1. α-aluminum oxide (R3̄c), Hᵢ–C_{Al}, charge 0, C3 symmetry, atom: the defect's H, with 1 C as neighbours: DFT (r2SCAN) on-site force constant (stiffest axis, with all other atoms held) 46.6 eV/Å², on-site force constant (middle axis, with all other atoms held) 6.92 eV/Å², on-site force constant (softest axis, with all other atoms held) 6.90 eV/Å², harmonic zero-point energy with H less that with D 111 meV
2. 4H-silicon carbide, C_{Si} defect, 4H polytype, charge 0, C3v symmetry, atom: the defect's C, with 4 C as neighbours: DFT (r2SCAN) on-site force constant (stiffest axis, with all other atoms held) 21.4 eV/Å², on-site force constant (middle axis, with all other atoms held) 21.0 eV/Å², on-site force constant (softest axis, with all other atoms held) 20.7 eV/Å²
3. baddeleyite-type hafnia, W_{Hf}–Si_{Hf}, charge +2, C1 symmetry, atom: the defect's Si, with 4 O as neighbours: DFT (r2SCAN) on-site force constant (stiffest axis, with all other atoms held) 41.9 eV/Å², on-site force constant (middle axis, with all other atoms held) 37.7 eV/Å², on-site force constant (softest axis, with all other atoms held) 26.8 eV/Å²
4. silicon (Si), Cuᵢ–Al_{Si}, charge 0, C3v symmetry, atom: the defect's Al, with 4 Si and 1 Cu as neighbours: DFT (r2SCAN) on-site force constant (stiffest axis, with all other atoms held) 19.0 eV/Å², on-site force constant (middle axis, with all other atoms held) 7.93 eV/Å², on-site force constant (softest axis, with all other atoms held) 7.66 eV/Å²
5. HfSiO4 (I41/amd), N on O's site next to P on Si's site, charge -2, Cs symmetry, atom: the defect's P, with 1 N, 2 O and 1 Si as neighbours: DFT (r2SCAN) on-site force constant (stiffest axis, with all other atoms held) 64.6 eV/Å², on-site force constant (middle axis, with all other atoms held) 35.0 eV/Å², on-site force constant (softest axis, with all other atoms held) 31.0 eV/Å²
6. monoclinic zirconium dioxide (P2₁/c), C_{O} defect, charge -2, at a 4-fold site of O, C1 symmetry, atom: the defect's C, with 4 Zr as neighbours: DFT (r2SCAN) on-site force constant (stiffest axis, with all other atoms held) 25.7 eV/Å², on-site force constant (middle axis, with all other atoms held) 19.3 eV/Å², on-site force constant (softest axis, with all other atoms held) 16.8 eV/Å²
7. HfZrO4 (Pc), Si on Hf's site next to interstitial H, polar orthorhombic phase, Hf and Zr in alternate (001) planes, charge -1, C1 symmetry, atom: the defect's Si, with 1 H and 3 O as neighbours: DFT (r2SCAN) on-site force constant (stiffest axis, with all other atoms held) 47.4 eV/Å², on-site force constant (middle axis, with all other atoms held) 39.2 eV/Å², on-site force constant (softest axis, with all other atoms held) 34.2 eV/Å²
8. beta-silicon nitride, Nᵢ defect, charge 0, C1 but nearly Cs symmetry, atom: the defect's N, with 1 N and 2 Si as neighbours: DFT (r2SCAN) on-site force constant (stiffest axis, with all other atoms held) 74.6 eV/Å², on-site force constant (middle axis, with all other atoms held) 25.2 eV/Å², on-site force constant (softest axis, with all other atoms held) 5.77 eV/Å²
9. α-quartz SiO2 (P3221), B on Si's site, charge -1, C2 symmetry, atom: the defect's B, with 4 O as neighbours: DFT (r2SCAN) on-site force constant (stiffest axis, with all other atoms held) 29.6 eV/Å², on-site force constant (middle axis, with all other atoms held) 27.0 eV/Å², on-site force constant (softest axis, with all other atoms held) 26.9 eV/Å²
10. cadmium telluride (CdTe), Hᵢ defect, charge -1, C2v symmetry, atom: the defect's H, with 2 Cd as neighbours: DFT (r2SCAN) on-site force constant (stiffest axis, with all other atoms held) 4.67 eV/Å², on-site force constant (middle axis, with all other atoms held) 2.91 eV/Å², on-site force constant (softest axis, with all other atoms held) 1.16 eV/Å², harmonic zero-point energy with H less that with D 46 meV
11. aluminum nitride (AlN), Cᵢ defect, charge 0, Cs symmetry, atom: the defect's C, with 1 N and 3 Al as neighbours: DFT (r2SCAN) (remark: the ground state's spin is unsure) on-site force constant (stiffest axis, with all other atoms held) 56.0 eV/Å², on-site force constant (middle axis, with all other atoms held) 23.2 eV/Å², on-site force constant (softest axis, with all other atoms held) 6.39 eV/Å²
12. gallium nitride (GaN), N_{Ga} defect, charge +1, C3v symmetry, atom: the defect's N, with 3 N as neighbours: DFT (r2SCAN) on-site force constant (stiffest axis, with all other atoms held) 21.5 eV/Å², on-site force constant (middle axis, with all other atoms held) 20.0 eV/Å², on-site force constant (softest axis, with all other atoms held) 11.6 eV/Å²